First-principles data

We ran r2SCAN on a Zn atom (bonded to 4 O; 3.52 Å from the defect) at interstitial H (charge -1; as H on metal; nearest metals In at 1.8 Å, Zn at 2.7 Å, In at 2.8 Å, Zn at 2.9 Å and Zn at 2.9 Å) in amorphous In-Zn oxide (In:Zn = 1:5) (remark: not checked against measurements; a learned potential made the glass; usually not the lowest form at this charge; includes a lasting rearrangement of the glass; without the cell's charged background, about 0.2 eV higher per unit of positive charge; with the core hole its sign may differ) and found that its initial-state Zn 1s binding-energy shift (relative to its element's mean in the defect-free film) is -0.08 eV and its initial-state Zn 1s binding-energy shift (relative to the same atom without the defect) is -0.04 eV.
We ran r2SCAN on a Zn atom (bonded to 4 O; 3.12 Å from the defect) at interstitial H (charge -1; as H on metal; nearest metals Ga at 1.6 Å, Zn at 1.9 Å, Zn at 3.1 Å, In at 3.2 Å and In at 3.3 Å) in a-In–Ga–Zn–O with cation ratio In:Ga:Zn = 2:1:3 (remark: not checked against measurements; a learned potential made the glass; usually not the lowest form at this charge; includes a lasting rearrangement of the glass; without the cell's charged background, about 0.2 eV higher per unit of positive charge; with the core hole its sign may differ) and found that its initial-state Zn 1s binding-energy shift (relative to its element's mean in the defect-free film) is -0.21 eV and its initial-state Zn 1s binding-energy shift (relative to the same atom without the defect) is 0.16 eV.
When a Zn atom (bonded to 3 O and 1 H; to 4 O without the defect; 1.79 Å from the defect) at an O vacancy holding one H (charge +1; as H on metal; the missing O was bonded to 1 In, 1 Ga and 1 Zn; nearest metals Ga at 1.9 Å, Zn at 1.9 Å, In at 2.2 Å, Ga at 3.5 Å and Ga at 3.5 Å) in amorphous InGaZnO4 (cooled at 3 K/ps) is calculated with r2SCAN (remark: not checked against measurements; a learned potential made the glass; without the cell's charged background, about 0.2 eV higher per unit of positive charge; with the core hole its sign may differ), the initial-state Zn 1s binding-energy shift (relative to its element's mean in the defect-free film) is 0.87 eV and the initial-state Zn 1s binding-energy shift (relative to the same atom without the defect) is 1.12 eV.
We ran r2SCAN on a Zn atom (bonded to 4 O; 2.81 Å from the defect) at an O vacancy (charge 0; the missing O was bonded to 2 Ga and 1 Zn; nearest metals Ga at 1.7 Å, Ga at 1.7 Å, Zn at 2.8 Å, Ga at 3.2 Å and Ga at 3.3 Å) in a-In–Ga–Zn–O with cation ratio In:Ga:Zn = 1:3:2 (remark: not checked against measurements; a learned potential made the glass; with the core hole its sign may differ) and found that its initial-state Zn 1s binding-energy shift (relative to its element's mean in the defect-free film) is 0.00 eV and its initial-state Zn 1s binding-energy shift (relative to the same atom without the defect) is 0.10 eV.
When a Zn atom (bonded to 4 O; 3.94 Å from the defect) at an O vacancy (charge +2; the missing O was bonded to 1 Ga and 3 Zn; nearest metals Zn at 2.1 Å, Ga at 2.3 Å, Zn at 2.5 Å, Zn at 2.7 Å and Zn at 2.9 Å) in amorphous Ga-Zn oxide (Ga:Zn = 1:2) is calculated with r2SCAN (remark: not checked against measurements; a learned potential made the glass; includes a lasting rearrangement of the glass; without the cell's charged background, about 0.2 eV higher per unit of positive charge; with the core hole its sign may differ), the initial-state Zn 1s binding-energy shift (relative to its element's mean in the defect-free film) is 0.03 eV and the initial-state Zn 1s binding-energy shift (relative to the same atom without the defect) is -0.09 eV.
When a Zn atom (bonded to 3 O and 1 H; to 4 O without the defect; 1.64 Å from the defect) at an O vacancy holding one H (charge -1; as H on metal; the missing O was bonded to 1 Ga and 2 Zn; nearest metals Zn at 1.6 Å, Ga at 1.6 Å, Zn at 2.6 Å, Zn at 2.7 Å and Zn at 3.4 Å) in a-In–Ga–Zn–O with cation ratio In:Ga:Zn = 2:1:1 is calculated with r2SCAN (remark: not checked against measurements; a learned potential made the glass; it may ionize in a larger cell; metals trap two of the electrons, and in HSE06 such forms are almost never as stable as charge +1; without the cell's charged background, about 0.2 eV higher per unit of positive charge; with the core hole its sign may differ), the initial-state Zn 1s binding-energy shift (relative to its element's mean in the defect-free film) is 0.12 eV and the initial-state Zn 1s binding-energy shift (relative to the same atom without the defect) is 0.58 eV.
We ran r2SCAN on a Zn atom (bonded to 4 O; 3.41 Å from the defect) at an O vacancy holding one H (charge -1; as H on metal; the missing O was bonded to 1 In and 2 Zn; nearest metals Zn at 1.9 Å, Zn at 2.0 Å, In at 2.4 Å, In at 2.7 Å and Zn at 2.8 Å) in a-In–Ga–Zn–O with cation ratio In:Ga:Zn = 5:1:6 (remark: not checked against measurements; a learned potential made the glass; metals trap two of the electrons, and in HSE06 such forms are almost never as stable as charge +1; without the cell's charged background, about 0.2 eV higher per unit of positive charge; with the core hole its sign may differ) and found that its initial-state Zn 1s binding-energy shift (relative to its element's mean in the defect-free film) is -0.04 eV and its initial-state Zn 1s binding-energy shift (relative to the same atom without the defect) is 0.00 eV.
When a Zn atom (bonded to 4 O; 3.88 Å from the defect) at an O vacancy holding one H (charge -1; as H on metal; the missing O was bonded to 1 Ga and 3 Zn; nearest metals Ga at 1.6 Å, Zn at 1.8 Å, Zn at 2.1 Å, Zn at 2.7 Å and Ga at 3.2 Å) in amorphous Ga-Zn oxide (Ga:Zn = 1:5) is calculated with r2SCAN (remark: not checked against measurements; a learned potential made the glass; metals trap two of the electrons, and in HSE06 such forms are almost never as stable as charge +1; without the cell's charged background, about 0.2 eV higher per unit of positive charge; with the core hole its sign may differ), the initial-state Zn 1s binding-energy shift (relative to its element's mean in the defect-free film) is 0.10 eV and the initial-state Zn 1s binding-energy shift (relative to the same atom without the defect) is -0.14 eV.
We ran r2SCAN on a Zn atom (bonded to 5 O; to 4 O without the defect; 2.45 Å from the defect) at an O vacancy with one H 4.8 Å away (charge -1; as H on metal; the missing O was bonded to 1 In and 2 Zn; the metals nearest to the vacant site are In at 1.4 Å, Zn at 2.0 Å, Zn at 2.5 Å, Zn at 3.1 Å and Zn at 3.3 Å) in a-In–Ga–Zn–O with cation ratio In:Ga:Zn = 1:1:2 (remark: not checked against measurements; a learned potential made the glass; metals trap two of the electrons, and in HSE06 such forms are almost never as stable as charge +1; without the cell's charged background, about 0.2 eV higher per unit of positive charge; with the core hole its sign may differ) and found that its initial-state Zn 1s binding-energy shift (relative to its element's mean in the defect-free film) is -0.15 eV and its initial-state Zn 1s binding-energy shift (relative to the same atom without the defect) is -0.38 eV.
When a Zn atom (bonded to 4 O; 3.67 Å from the defect) at an O vacancy with one H 4.4 Å away (charge -1; as H on metal; the missing O was bonded to 3 In; the metals nearest to the vacant site are In at 1.5 Å, In at 2.2 Å, Ga at 2.5 Å, In at 2.7 Å and In at 3.5 Å) in a-In–Ga–Zn–O with cation ratio In:Ga:Zn = 3:1:2 is calculated with r2SCAN (remark: not checked against measurements; a learned potential made the glass; it may ionize in a larger cell; metals trap two of the electrons, and in HSE06 such forms are almost never as stable as charge +1; includes a lasting rearrangement of the glass; without the cell's charged background, about 0.2 eV higher per unit of positive charge; with the core hole its sign may differ), the initial-state Zn 1s binding-energy shift (relative to its element's mean in the defect-free film) is 0.13 eV and the initial-state Zn 1s binding-energy shift (relative to the same atom without the defect) is -0.07 eV.
When a Zn atom (bonded to 4 O; 2.16 Å from the defect) at an O vacancy (charge +2; the missing O was bonded to 1 In and 3 Zn; nearest metals In at 1.9 Å, Zn at 2.2 Å, Zn at 2.6 Å, Zn at 3.0 Å and Zn at 3.3 Å) in non-crystalline In-Zn oxide of metal composition In:Zn = 1:1 is calculated with r2SCAN (remark: not checked against measurements; a learned potential made the glass; includes a lasting rearrangement of the glass; without the cell's charged background, about 0.2 eV higher per unit of positive charge; with the core hole its sign may differ), the initial-state Zn 1s binding-energy shift (relative to its element's mean in the defect-free film) is 0.42 eV and the initial-state Zn 1s binding-energy shift (relative to the same atom without the defect) is 0.40 eV.
When a Zn atom (bonded to 4 O; 2.70 Å from the defect) at interstitial H (charge -1; as a hydroxyl; nearest metals Zn at 2.4 Å, Zn at 2.7 Å, Zn at 2.7 Å, In at 2.8 Å and In at 2.9 Å) in non-crystalline In-Zn oxide of metal composition In:Zn = 1:3 is calculated with r2SCAN (remark: not checked against measurements; a learned potential made the glass; it may ionize in a larger cell; metals trap two of the electrons, and in HSE06 such forms are almost never as stable as charge +1; includes a lasting rearrangement of the glass; without the cell's charged background, about 0.2 eV higher per unit of positive charge; with the core hole its sign may differ), the initial-state Zn 1s binding-energy shift (relative to its element's mean in the defect-free film) is 0.06 eV and the initial-state Zn 1s binding-energy shift (relative to the same atom without the defect) is -0.01 eV.
We ran r2SCAN on a Zn atom (bonded to 4 O; 3.48 Å from the defect) at an O vacancy holding one H (charge +1; as H on metal; the missing O was bonded to 4 Zn; nearest metals Zn at 1.9 Å, Zn at 1.9 Å, Zn at 2.4 Å, Zn at 3.1 Å and Zn at 3.2 Å) in non-crystalline In-Zn oxide of metal composition In:Zn = 1:2 (remark: not checked against measurements; a learned potential made the glass; without the cell's charged background, about 0.2 eV higher per unit of positive charge; with the core hole its sign may differ) and found that its initial-state Zn 1s binding-energy shift (relative to its element's mean in the defect-free film) is 0.23 eV and its initial-state Zn 1s binding-energy shift (relative to the same atom without the defect) is 0.14 eV.
When a Zn atom (bonded to 4 O; 3.55 Å from the defect) at an O vacancy (charge +2; the missing O was bonded to 1 In, 1 Ga and 1 Zn; nearest metals Ga at 2.0 Å, Zn at 2.3 Å, In at 2.8 Å, Ga at 3.1 Å and Zn at 3.1 Å) in a-In–Ga–Zn–O with cation ratio In:Ga:Zn = 1:4:1 is calculated with r2SCAN (remark: not checked against measurements; a learned potential made the glass; includes a lasting rearrangement of the glass; without the cell's charged background, about 0.2 eV higher per unit of positive charge; with the core hole its sign may differ), the initial-state Zn 1s binding-energy shift (relative to its element's mean in the defect-free film) is 0.03 eV and the initial-state Zn 1s binding-energy shift (relative to the same atom without the defect) is 0.09 eV.
When a Zn atom (bonded to 4 O; to 5 O without the defect; 1.99 Å from the defect) at an O vacancy with two H 2.2 and 4.7 Å away (charge +2; as one H on metal and a hydroxyl; the missing O was bonded to 2 In, 1 Ga and 1 Zn; the metals nearest to the vacant site are Zn at 2.0 Å, Ga at 2.1 Å, In at 2.5 Å, In at 2.9 Å and Ga at 3.2 Å) in a-In–Ga–Zn–O with cation ratio In:Ga:Zn = 1:2:1 is calculated with r2SCAN (remark: not checked against measurements; a learned potential made the glass; without the cell's charged background, about 0.2 eV higher per unit of positive charge; with the core hole its sign may differ), the initial-state Zn 1s binding-energy shift (relative to its element's mean in the defect-free film) is 0.02 eV and the initial-state Zn 1s binding-energy shift (relative to the same atom without the defect) is -0.18 eV.
We ran r2SCAN on a Zn atom (bonded to 4 O; 3.91 Å from the defect) at an O vacancy (charge 0; the missing O was bonded to 2 Ga and 1 Zn; nearest metals Zn at 1.6 Å, Ga at 1.7 Å, Ga at 2.4 Å, Ga at 3.1 Å and Ga at 3.2 Å) in non-crystalline Ga-Zn oxide of metal composition Ga:Zn = 2:1 (remark: not checked against measurements; a learned potential made the glass; with the core hole its sign may differ) and found that its initial-state Zn 1s binding-energy shift (relative to its element's mean in the defect-free film) is 0.34 eV and its initial-state Zn 1s binding-energy shift (relative to the same atom without the defect) is 0.19 eV.